First-principles data

Formula; Space group; System; Functional; Result
LiSr2AuO4; P4/mmm; +2% biaxial strain in the (001) plane; DFT-PBEsol; me* 0.99 m₀
GaHSiSr; No. 156; -2.4% biaxial strain parallel to (101̄0); GW (G0W0@HSE06); theoretical band gap Eg 1.0 eV